Calculated properties

Within PET-OMat-S (machine-learned potential), SrCaIr4Ge4 (Cmmm) (+0.5% biaxial strain in the (001) plane) is found to have a lowest optical phonon at the zone centre (negative if imaginary) of 69.11 cm⁻¹.
Mg2Cd2HgSeTe4 (Cm) (-3% biaxial strain in the (010) plane) was studied in HSE06, where its lowest optical phonon at the zone centre (negative if imaginary) equals 21.09 cm⁻¹.
As7BGa5In (R3m) (+3% [0001] uniaxial strain) was studied in PBEsol, where its lowest optical phonon at the zone centre (negative if imaginary) equals 32.46 cm⁻¹.
L12 Al3Ti (Pm-3m) (+1% [110] uniaxial strain) was studied in PET-OMAD-S (machine-learned potential), where its lowest optical phonon at the zone centre (negative if imaginary) equals 246.4 cm⁻¹.
Mn4NbPb (F-43m) was studied in HSE06, where its lowest optical phonon at the zone centre (negative if imaginary) equals -30.57 cm⁻¹.
RbK2NaCl4 (P2/m) was studied in PBEsol, where its lowest optical phonon at the zone centre (negative if imaginary) equals 52.79 cm⁻¹, its mean electronic relative permittivity equals 2.431 and its long-wavelength refractive index (mean over directions) equals 1.559.
Zn2ZrO4 (Fd-3m) was studied in PET-MAD-S 1.6 (machine-learned potential), where its lowest optical phonon at the zone centre (negative if imaginary) equals 115.8 cm⁻¹, its mean lattice thermal conductivity at 300 K equals 7.717 W/(m K) and its mean lattice thermal conductivity at 300 K with a single isotope of each element equals 7.797 W/(m K).
K2Li2SSe (P4mm) was studied in PET-OMat-S (machine-learned potential), where its lowest optical phonon at the zone centre (negative if imaginary) equals 96.32 cm⁻¹, its mean lattice thermal conductivity at 300 K equals 1.945 W/(m K), its lattice thermal conductivity across the c axis at 300 K equals 2.338 W/(m K), its lattice thermal conductivity along the c axis at 300 K equals 1.159 W/(m K) and its mean lattice thermal conductivity at 300 K with a single isotope of each element equals 1.969 W/(m K).